| crystal | symmetry | system | functional | remark | result |
|---|---|---|---|---|---|
| wurtzite GaN | P63mc | Mn on Ga's site next to interstitial H, charge 0, C3v symmetry, local vibrational mode: the 2nd highest of 3, a bend or wag of H across its bond to N, 2-fold degenerate | HSE06 at r2SCAN's lattice | may lie within the host's longitudinal optical band | harmonic wavenumber 762 cm-1 |
| monoclinic HfO$_2$ | - | Ru atom occupying a Hf lattice site ($\mathrm{Ru_{Hf}}$), charge +1, spin 3/2, about C1 symmetry, nucleus: O with 1 Ru at 1.87 Å and 2 Hf at 2.13 to 2.20 Å, 1.87 Å from the atom with the most spin | r2SCAN on HSE06 geometries | - | quadrupole coupling eQVzz/h of ¹⁷O -4.51 MHz; net spin on the atom (in its Voronoi cell) 0.218 electrons |
| an isolated pair of neutral Li and Ge atoms | - | lowest electronic state found, relative to the separate atoms | scalar-relativistic LDA | not checked against measurements | interaction energy (0.3 Å apart) 792.8 eV; interaction energy (0.35 Å apart) 550.2 eV; interaction energy (0.4 Å apart) 398.9 eV; interaction energy (0.45 Å apart) 297.5 eV; interaction energy (0.5 Å apart) 224.9 eV; interaction energy (0.6 Å apart) 130.5 eV |
| bare (110) face of tungsten | - | reaction Hf(NO3)4 → HfN4O12* (with its ring open) at a full inhibitor layer of aniline (bound by aniline → C6H6N* + ½ H2; 2.0 per nm²), 10 Pa gas pressure, 1.48 nm² cell | transition-state theory on optB88-vdW//r2SCAN+rVV10 | not checked against measurements; from a constrained structure, not a true saddle; other bonds change too; with estimated vibrations | log10 of the net rate per site in s⁻¹, ignoring competing reactions (150 °C) 4.1; log10 of the net rate per site in s⁻¹, ignoring competing reactions (250 °C) 4.0; log10 of the net rate per site in s⁻¹, ignoring competing reactions (350 °C) 4.0 |
| pair of neutral Si and Cd atoms in vacuum | - | lowest-energy electronic solution found, vs. two non-interacting atoms | scalar-relativistic CCSD(T) | not checked against measurements | interaction energy (0.5 Å apart) 1253.7 eV; interaction energy (0.6 Å apart) 723.4 eV; interaction energy (0.7 Å apart) 446.6 eV; interaction energy (0.8 Å apart) 282.0 eV; interaction energy (0.9 Å apart) 173.1 eV; interaction energy (1 Å apart) 107.5 eV |
| S vacancy in the interfacial region of the h-BN/ML-MoS$_2$ stack | - | 1.5 Å into the monolayer MoS2 from interface 2, at a site bonded to 3 Mo, Fermi level at the VBM of monolayer MoS2, against orthorhombic S8 | HSE06+D3(BJ) | one site in one model; not converged with the cell's size; a broken-symmetry spin state; not checked against measurements | formation energy (charge -1) 5.01 eV |
| asymmetric 43.2° grain boundary (5 -8 4)/(-10 -2 1) (Σ35) in CsCl-type RhAl | - | - | RPBE | not checked against measurements | grain boundary energy 1.47 J/m² |
| In-Ga-Zn oxide (amorphous, 3:1:1 metal atomic ratio) | - | Zn atom (neighbours O at 1.96, 1.99, 2.01 and 2.38 Å; H at 1.66 Å; nearest metal Ga at 2.94 Å; 1.66 Å from the defect) at an O vacancy holding one H (charge -1; as H on metal; the missing O was bonded to 2 In and 2 Zn; nearest metals Zn at 2.0 Å, In at 2.3 Å, In at 2.4 Å, Ga at 2.5 Å and Zn at 2.6 Å) | HSE06 on r2SCAN geometries | such values missed their lab check; a learned potential made the glass; it may ionize in a larger cell; metals trap two of the electrons, and in HSE06 such forms are almost never as stable as charge +1 | quadrupole coupling C_Q of ⁶⁷Zn 20.6 MHz; field-gradient asymmetry η 0.22 |
| the gas-phase dissociative ionization e⁻ + MgH(OEt) → MgH + OEt⁺ (rearranged) + 2 e⁻ | - | - | B2GP-PLYP-D3(BJ)//ωB97X-D3(BJ) | not checked against measurements | thermochemical threshold energy at 0 K 10.46 eV |
| gaseous Rh(EtCp)(C2H4)2 | - | - | PBE0-D3(BJ) | - | dipole moment 1.15 D; HOMO energy -5.62 eV; calculated HOMO-LUMO gap 5.25 eV; zero-point energy 656.0 kJ/mol; standard entropy at 298 K 474 J/(mol K); harmonic wavenumber of the strongest infrared band 3130 cm-1 |
| 2L WSe$_2$ (3R, AbA/BcB) | - | 8 GPa pressure applied perpendicular to the layers, first letter is the lowest site, anion sites in capitals | rev-vdW-DF2 with spin-orbit coupling | not checked against measurements | valence band maximum relative to the vacuum above (at Γ) -4.826 eV; share of the valence band maximum on layer 1 from the bottom 45 %; share of the valence band maximum on layer 2 from the bottom 55 %; conduction band minimum relative to the vacuum above (at 0.56 of the way from Γ to K) -4.047 eV; share of the conduction band minimum on layer 1 from the bottom 69 %; share of the conduction band minimum on layer 2 from the bottom 31 % |
| Cl-covered Ge(001)-2×1 | - | reaction SiCl2(g) + Cl* → SiCl3* (insertion in a surface bond) at a surface Ge atom, 2.56 nm² cell | RPBE//r2SCAN+rVV10 | not checked against measurements | activation barrier (from the adsorbed state) 0.48 eV; transition-state energy (relative to the separated reactants) 0.66 eV; reverse barrier 1.50 eV; overall barrier (largest rise from any state to a later one) 0.66 eV |
| CHCHCHCHCH + O → CHCHCHCHC + OH reaction with all species adsorbed on Ru(10$\bar{1}$1) | - | - | harmonic transition-state theory on rev-vdW-DF2 | this method missed its lab check on barriers | log10 of the forward rate constant in s⁻¹ (200 °C, per site at unit coverages) 0.5; log10 of the forward rate constant in s⁻¹ (300 °C, per site at unit coverages) 2.7; log10 of the forward rate constant in s⁻¹ (400 °C, per site at unit coverages) 4.3; log10 of the backward rate constant in s⁻¹ (300 °C, per site at unit coverages) 1.9 |
| hexagonal GaAuHf | #187 | structure optimized with r2SCAN | HSE06 + Boltzmann transport with a constant relaxation time | the same calculation in r2SCAN missed its lab check on Hall coefficients for a constant mean free path; the mean Hall coefficient's sign depends on the scattering that is assumed | ordinary weak-field Hall coefficient at 295 K (negative if electron-like) (field along a) 21.7 ×10⁻¹⁰ m³/C; ordinary weak-field Hall coefficient at 295 K (negative if electron-like) (field along c) 49.0 ×10⁻¹⁰ m³/C; ordinary weak-field Hall coefficient at 295 K (negative if electron-like) (averaged over directions) 30.8 ×10⁻¹⁰ m³/C |
| Ir substituted at the Ni position in non-crystalline Ni$_{50}$Zr$_{50}$ | - | average over sites | RPBE on r2SCAN geometries | not checked against measurements; a learned potential made the glass; only 2 sites gave a value; sites were chosen for an easy hop of the host's atom | binding energy to a neighbouring Ni vacancy (positive if they attract) 0.06 eV; barrier to hop into a neighbouring Ni vacancy 0.38 eV |
| gas-phase reaction In(triaz)3 → In(triaz)2 + triaz | - | triaz: 1,3-diisopropyltriazenido | r2SCAN-D4//PBE0-D3(BJ) | not checked against measurements | bond dissociation enthalpy at 298 K 297.0 kJ/mol |
| gas-phase dissociative electron attachment e⁻ + CuMe2 → CuMe⁻ + CH3 | - | - | B2GP-PLYP-D3(BJ)//ωB97X-D3(BJ) | not checked against measurements; the double hybrid and the other functionals disagree | thermochemical threshold energy at 0 K 0.07 eV |
| Hf on the Al site at the 180° domain boundary on the (21$\bar{3}$0) plane in wurtzite AlN | - | -2% biaxial basal-plane strain, IDB* whose step shifts kinks spaced 2½ cells apart, defect in charge state +1, 81 Å² of boundary per defect | r2SCAN on r2SCAN+rVV10 geometries | not checked against measurements; uncorrected for its images' field, which can attract the wall | barrier for the wall to step through the defect (easier direction) 0.972 eV; barrier for the wall to step through the defect (harder direction) 0.984 eV; highest overall climb for the wall to pass the defect (easier direction) 1.371 eV; highest overall climb for the wall to pass the defect (harder direction) 1.380 eV |
| amorphous In-Zn oxide (In:Zn = 1:5) | - | O atom (bonded to 2 In and 2 Zn; 2.71 Å from the defect) at interstitial H (charge -1; as a hydroxyl; nearest metals Zn at 2.3 Å, Zn at 2.4 Å, Zn at 2.4 Å, Zn at 2.5 Å and In at 2.8 Å) | LAK on r2SCAN geometries | such values missed their lab check; a learned potential made the glass; it may ionize in a larger cell; metals trap two of the electrons, and in HSE06 such forms are almost never as stable as charge +1 | quadrupole coupling C_Q of ¹⁷O -1.73 MHz |
| wurtzite AlN with 8.33% Ca and 8.33% Hf on the cation sublattice | - | (0001) film, 0% biaxial strain, one Al$_{40}$Ca$_4$Hf$_4$N$_{48}$ SQS | r2SCAN+rVV10 | not checked against measurements | static permittivity perpendicular to c (at fixed strain) 8.72; static permittivity along c (at fixed strain) 10.94 |
| solid Hf(C5H4Me)2Cl2 | - | Pnma molecular crystal, 4 f.u. per primitive cell | rev-vdW-DF2 | this method missed its lab check on differences between like compounds | change in zero-point energy on sublimation -3.6 kJ/mol |
| non-crystalline Al$_2$O$_3$ layer over a non-crystalline InGaZnO$_4$ underlayer | - | Ga atom (bonded to 4 O at 1.81 to 1.90 Å; 4.0 Å into the amorphous InGaZnO4 from the interface) in a stack | HSE06 ΔSCF | atoms' shifts narrowly missed their lab check; one small model of the interface | core-level Ga 2p binding-energy shift (relative to the mean line inside the amorphous InGaZnO4) 0.21 eV |
| bare Mo(110) | - | C atom (bonded to 3 H and C; one of 4 alike) of intact adsorbed Si(OEt)4, coverage 0.89 per nm² | r2SCAN on r2SCAN+rVV10 geometries | partly dissociated, with a bond stretched by over 18% | Bader charge of C (ground state) 0.02 e; range of the initial-state C 1s shifts over the like atoms (highest less lowest) 0.35 eV |
| RhZn | Pm-3m | - | GGA-PBEsol | not checked against measurements | product ρλ of resistivity and mean free path (constant mean free path) 7.20 ×10⁻¹⁶ Ω m² |